DFT results

Ba8As5Br (space group I-4)
functional: r2SCAN+rVV10
ΔE_f: -1.54 eV atom⁻¹

Y2Zn2Se (space group R-3m)
functional: DFT-r2SCAN
ΔE_f: -1.07 eV atom⁻¹

Ag2UO2(PO4)2 (space group C2/m)
functional: DFT-r2SCAN
ΔE_f: -2.05 eV atom⁻¹

ScRu4Ga3 (space group Pmmm)
functional: DFT-r2SCAN
ΔE_f: -0.43 eV atom⁻¹